[HSE06 on r2SCAN geometries] non-crystalline InGaZnO4, O atom (bonded to 2 In and 1 Ga; 3.69 Å from the defect) at interstitial H (charge +1; as a hydroxyl; nearest metals Ga at 2.3 Å, Ga at 2.4 Å, Zn at 2.6 Å, Zn at 2.6 Å and Ga at 2.9 Å) (remark: such values missed their lab check; a learned potential made the glass): oxygen-17 quadrupolar coupling C_Q = 5.33 MHz
[HSE06 on r2SCAN geometries] a-In–Ga–Zn–O with cation ratio In:Ga:Zn = 2:1:1, O atom (bonded to 4 In; 2.90 Å from the defect) at an O vacancy (charge 0; the missing O was bonded to 2 In and 1 Ga; nearest metals In at 1.6 Å, In at 1.8 Å, In at 2.7 Å, Ga at 2.8 Å and Ga at 3.4 Å) (remark: such values missed their lab check; a learned potential made the glass): oxygen-17 quadrupolar coupling C_Q = 4.02 MHz
[DFT (PBEsol)] TiSi (Pnma), randomly placed interstitial O atoms, 6.2 per 100 lattice sites: crystal density = 4.28 g/cm^3, volume change relative to the perfect crystal with the same number of lattice sites (uncertainty at least 0.5 percentage points) = 4.2 %
[r2SCAN+rVV10] fluorine-passivated α-Al2O3(0001) with 15.3 fluorine atoms per nm², reaction Al* + 3 F* + CH3COOH(g) → Al vacancy + AlF2(CH3COO)(g) + HF(g) at a top Al atom (originally bonded to 3 O and 3 F), 1.37 nm² cell (remark: this method missed its lab check on which materials etch): overall reaction energy per atom removed = 4.36 eV
[RPBE] Ti replacing Ni at the (110) twin boundary in NiSi with the MnP structure, one solute atom per 0.68 nm² (remark: not checked against measurements; the fracture surfaces are metastable): Rice-Wang change in work of separation per solute atom, solute at its most stable site on either fracture surface (negative if embrittling) = -0.39 eV
[ωB97M-V/SMD//B3LYP-D4 with no outer waters] monoanion [IrCl4(H2O)2]⁻ in water solution, octahedral, singlet: q_IAO(Ir) = 1.00 e, mean IAO partial charge on the Cl ligands = -0.59 e, mean q_IAO per H₂O ligand = 0.18 e, IAO partial charge of the most positively charged hydrogen atom = 0.436 e
[harmonic transition-state theory on RPBE//rev-vdW-DF2] H loss from cyclo[CH2CH2CHCHCH2CHCHCH]* to the surface, giving cyclo[CH2CHCHCH2CHCHCHCH]* + H*, on Cu(111): log10 k_f(200 °C) in s⁻¹ = -0.3, log10 k_f(300 °C) in s⁻¹ = 2.0, log10 k_f(400 °C) in s⁻¹ = 3.6, log10 of the site-normalized backward rate constant in s⁻¹ at unit coverages, 300 °C = 8.9
[transition-state theory on r2SCAN+rVV10] bare Mo(110), MoO2Cl2 adsorbed on a full inhibitor layer of C6H6 (bound by C6H6 → C6H5* + ½ H2; 2.6 per nm²), less one molecule per cell,, 1.54 nm² cell (remark: not checked against measurements; with estimated vibrations): Arrhenius E_a for molecular desorption at 400 °C = 5.50 eV, log₁₀ of the Arrhenius prefactor for desorption of the intact molecule, in s⁻¹, at 400 °C = 18.2, log10 k_des (k_des in s⁻¹) for desorption of the intact molecule at 250 °C = -34.8, log10 k_des (k_des in s⁻¹) for desorption of the intact molecule at 400 °C = -23.0, log10 k_des (k_des in s⁻¹) for desorption of the intact molecule at 550 °C = -15.5
[r2SCAN with HSE06 band edges] HfZrO4 (Cmmm), Cu interstitial, in the growth that favours it most, with chemical potentials relative to the elements of 0 eV for Cu (remark: a lower state may be missing; not checked against measurements): defect formation energy ΔH_D,q (q = +3, E_F = E_V) = -3.91 eV, defect formation energy ΔH_D,q (q = +2, E_F = E_V) = -3.05 eV, defect formation energy ΔH_D,q (q = +1, E_F = E_V) = -0.87 eV, defect formation enthalpy with the Fermi energy at midgap = 1.78 eV
[r2SCAN ΔSCF on r2SCAN+rVV10 geometries] hydroxylated (-111) surface of monoclinic HfO2 with 2.3 terminal and 2.3 bridging OH groups per nm², C atom (bonded to 2 H, C and S) of intact adsorbed BuSH, coverage 0.76 per nm² (remark: not checked against measurements): core-level C 1s binding-energy shift (relative to C bonded to 2 H, C and S in gaseous BuSH) = -0.77 eV, initial-state part of the C 1s shift (relative to C bonded to 2 H, C and S in gaseous BuSH) = 0.49 eV, final-state (screening) part of the C 1s shift (relative to C bonded to 2 H, C and S in gaseous BuSH) = -1.26 eV
[rev-vdW-DF2] an adlayer of WCp on W(110), 1.78 nm² cell (remark: not checked against measurements; lies above a mixture of thinner and denser layers in rev-vdW-DF2): average formation energy per adsorbate with respect to solid W, CH4 gas and H2 gas, 1.1 adsorbates/nm² = 4.46 eV
[rev-vdW-DF2] Si(001)-2×1 with all other surface sites capped by H, band of the bend of GeH bonded to Ge and Si (the higher in wavenumber of 2 such; one mode per cell) at the reacting site after the step GeH3* → GeH* + H2(g) (at the two atoms of one dimer (Ge-GeH3 and Ge-H)), 2.4 nm² cell (remark: the product may have lower forms): wave number (harmonic) = 628 1/cm
[HSE06-D3(BJ)//r2SCAN+rVV10 with a CCSD(T) cluster correction] α-cristobalite SiO2(101) with 4.9 Si-H per nm², etch step (*O)3SiH + HF(g) + NH3(g) → (*O)2SiHF + *OH + NH3(g) (HF breaking the Si-O back bond, with NH3 as the proton's relay), 1.63 nm² cell (remark: not checked against measurements; a better way to the gas may need less): desorption energy of the gas-phase product = 0.54 eV
[optB88-vdW//rev-vdW-DF2] the reaction SiH2Br* → SiHBr* + H* on Mo/Si-terminated tetragonal MoSi2(110) (remark: the same calculation in rev-vdW-DF2 missed its lab check; a lower path, on which other bonds change too, may exist; further bonds break past the saddle): E_a from the adsorbed reactant = 0.58 eV
[r2SCAN + SOC + Boltzmann transport with a constant mean free path] Bi2PdO4 (I4cm), r2SCAN structure (remark: the same calculation in r2SCAN missed its lab check; it has a gap, or nearly one, in some functional, so may be no metal): single-band carrier concentration at 295 K from the absolute value of the mean R_H = 0.609 ×10²² cm⁻³, Hall mobility per nanometre of carrier mean free path (T = 295 K) = 1.42 cm²/Vs
[optB88-vdW//rev-vdW-DF2] CH3CHOH* dissociation to CH2CHOH* + H* at the (0001) surface of ruthenium (remark: not checked against measurements): energy change of the surface reaction, each species adsorbed on its own = -0.31 eV